First-principles data

We ran HSE06-D3(BJ)//r²SCAN+rVV10 on the reaction Hf* + 2 Zn(CH3)2(g) → [2 Zn in Hf's place]* + Hf(CH3)4(g) at a top Hf atom (originally bonded to 6 O) on m-HfO2(-111), clean surface (lateral cell area of 1.31 nm²) (remark: not checked against measurements) and found that its reaction energy of the conversion is 4.73 eV.

When the reaction Zn* + Al(C2H5)3(g) → [1 Al in Zn's place, with 1 C2H5 adsorbed]* + Zn(C2H5)2(g) at a top Zn atom (originally bonded to 3 O) on clean wurtzite ZnO(10-10) surface (lateral cell area of 1.34 nm²) is calculated with ωB97M-V//r²SCAN+rVV10 (remark: not checked against measurements), the reaction energy of the conversion is -2.93 eV.

We ran RPBE//r²SCAN+rVV10 on the reaction In* + TiF4(g) → [1 Ti in In's place, with 1 F adsorbed]* + InF3(g) at a top In atom (originally bonded to 5 O) on bare bixbyite In2O3(111) (1.78 nm² cell) (remark: not checked against measurements) and found that its reaction energy of the conversion is 1.42 eV.